Computed values

- an extra Rh atom in amorphous GeSe, charge +2, Fermi level at mid-gap, mean over cells' lowest sites: PBEsol on r2SCAN geometries (remark: not checked against measurements; a learned potential made the glass) incorporation energy with respect to bulk Rh -0.40 eV, solution energy with a gas-phase Rh atom as reference -7.08 eV